Computed values

amorphous SiO2 with 4.1 OH per nm², Cl atom (in ClOP; bonded to P) of the adsorbed product of the step O-H* + O-POCl2* → (O)2POCl* + HCl (earlier: POCl3 binds at O-H and loses Cl as HCl), coverage 0.69 per nm² / PBEsol ΔSCF on r2SCAN+rVV10 geometries (remark: not checked against measurements; one small patch, and a learned potential made the glass; the surface is metastable, as it has a lower form; the product may have lower forms) / chemical shift ΔE_b of the chlorine 2p3/2 binding energy relative to chlorine bonded to phosphorus in POCl3 vapour -0.63 eV